First-principles data

At the r2SCAN+rVV10 level, a neutral Sb vacancy (site 2 of 3) in monoclinic Ga<sub>6</sub>PAs<sub>2</sub>Sb<sub>3</sub> (space group Cm) (36-atom supercell, referenced to the pure elements) (remark: doubtful: it includes the strain energy of another functional's geometry) shows an E<sub>form</sub> of 2.91 eV.
According to DFT-HSE06, a Pt substitutional on Ni in tetragonal Fe<sub>2</sub>NiB<sub>2</sub> (space group P4/mbm) (sublattice concentration 1/8) (remark: doubtful: it includes the strain energy of another functional's geometry) has an energy of substitution of 0.32 eV.
At the AM05 level, hexagonal MgIrP (space group P-62m) shows a ΔE<sub>f</sub> of -0.61 eV per atom.
According to DFT-PBEsol, orthorhombic Cd<sub>4</sub>ZnSTe<sub>4</sub> (space group Imm2) has a cell length a of 4.440 Å, a cell length b of 4.441 Å, a c-axis length of 31.32 Å, a density ρ of 5.686 g/cc, a mean nearest-neighbor separation of 2.684 Å and a minimum distance between any two atoms of 2.578 Å.